Simulation summary

Zr3O (R-3c, #167), hydrogen substitutional on oxygen, 1 in 8 by r²SCAN -> lattice constant a 5.660 Å, lattice parameter c 15.58 Å, average distance from the dopant site to its 6 nearest neighbors 2.305 Å, volume change per atom 0.051 %
IrFe7 (I4/mmm, #139) by r2SCAN+SOC -> density of states N(E) averaged over approximately EF ± 0.4 eV 0.661 states/eV per atom, maximum site-projected spin moment 2.868 μ_B, magnitude of the largest atomic orbital magnetic moment 0.066 μ_B
ZrY2Mg6 (P6/mmm, #191) by PBEsol -> min. optical phonon freq. at Γ (imag. as negative) 79.77 cm^-1
Al4BaO7 (P63/m, #176) by HISS -> B0 176 GPa
HfGe (Cmcm, #63) by r²SCAN -> lattice constant a 3.754 Å, b-axis lattice constant 10.03 Å, lattice parameter c 3.850 Å, ρ 11.51 g/cc, average nearest-neighbour interatomic distance 2.660 Å, smallest interatomic separation 2.634 Å
Nb2SrBa2O8 (R-3m, #166) by LDA (remark: doubtful: it includes the strain energy of another functional's geometry) -> alloy formation enthalpy from the R-3m parent compounds Ba3Nb2O8 and Sr3Nb2O8 20.84 meV per atom
Mg4Rh3Ni (R-3m), neutral Rh vacancy (8-fold site), 32-atom cell, from the pure elements by AM05 (remark: doubtful: it includes the strain energy of another functional's geometry) -> defect formation enthalpy ΔHf 1.0 eV
ZnAu2MgBa, slab model of the (100) surface, about 9 Å thick by MVS -> work function Φ 3.3 eV
TaHfSe3Te (P3m1, #156) by LDA -> density of states N(E) averaged over approximately EF ± 0.4 eV 0.373 states/eV per atom
TaZrC2 (P4/nmm, #129) by LDA (remark: doubtful: it includes the strain energy of another functional's geometry) -> enthalpy of formation -0.9 eV per atom
Ni5GeS2 (I4/mmm), neutral Ge-on-S antisite, 32-atom cell by HSE06 -> density of states N(E) averaged over approximately EF ± 0.4 eV 0.388 states/eV per atom
(100) TlF3 surface (Pnma, #62), 8.8 Å film by HLE17 -> ionization energy 10.2 eV